Calculated properties

We ran RPBE on r2SCAN geometries on an additional platinum atom in the amorphous Ta50C25N25 matrix (initially placed in the largest voids and relaxed, averaged over sites) (remark: the same calculation in r2SCAN missed its lab check; a learned potential made the glass; other atoms move most in some hops; the glass settled further at some sites; an estimate, as the glass settled further at some sites; single hops understate the barrier to diffusion) and found that its dissolution energy at the saddle point of the lowest-barrier hop, relative to bulk Pt is 1.86 eV.